Simulation summary

Compound, System, Functional, C-H distance in the transition state (breaking bond) [Å], Magnitude of the transition state's imaginary frequency (rigid slab) [cm-1], Net Bader charge on the adsorbate in the transition state [e], Zero-point correction to the forward barrier [eV]
reaction Ru(EtCp)(dmpd)* → Ru(cyclo[C(CHCH3)CHCHCHCH])(dmpd)* + H* on Ru(0001), "dmpd: 2,4-dimethylpentadienyl", rev-vdW-DF2, 1.43, 811, -0.07, -0.12
the reaction CH3OH* → CH2OH* + H* on Ir(111) precovered with 13.6 F per nm², 1.03 nm² cell, rev-vdW-DF2, 1.51, 516, 0.45, -0.11
the reaction cyclo[CH(O)CH2CHCHCHCH]* → cyclo[CCH2CH(O)CHCHCH]* + H* on Mo(110), -, rev-vdW-DF2, 1.60, 1043, -1.81, -0.15
the reaction cyclo[C(CH2CH3)CH2CH2CH2CH2]* → cyclo[C(CH2CH3)CH2CH2CH2CH]* + H* on Rh(211), -, rev-vdW-DF2, 1.42, 439, 0.01, -0.07
CH3C* dissociation to CH2C* + H* at the (111) surface of nickel, -, rev-vdW-DF2, 1.57, 985, -0.41, -0.14